According to WC, orthorhombic SnZrPb2O6 (Pmm2, no. 25) (+2% biaxial strain in the (001) plane) has an energy relative to the unstrained cell of 9.337 meV/atom and a mean in-plane stress, positive in tension of 5.083 GPa.
According to PET-MAD-S 1.6 (machine-learned potential), hexagonal LiPdSr2As2 (P-6m2, no. 187) (-0.5% uniaxial strain along [010]) has an energy relative to the unstrained cell of 0.157 meV/atom and a uniaxial stress, positive in tension of -0.397 GPa.
At the MACE-MPA-0+D3(BJ) (machine-learned potential) level, rhombohedral Hg2Mg3SeTe4 (R3m, no. 160) (-1% biaxial strain in the (0001) plane) shows an energy relative to the unstrained cell of 1.562 meV/atom and a mean in-plane stress, positive in tension of -0.773 GPa.
According to PET-MAD-S 1.6 (machine-learned potential), monoclinic ZnAu5Ag4 (P2/m, no. 10) (+0.5% uniaxial strain along [100]) has an energy relative to the unstrained cell of 0.073 meV/atom and a uniaxial stress, positive in tension of 0.266 GPa.